Simulation summary

Calculations on ZrNb2AlC2 (P63/mmc) (partner: Zn(0001)) with DFT (PBEsol) yield a work of adhesion to Zn(0001) by PBEsol of 3.34 J/m².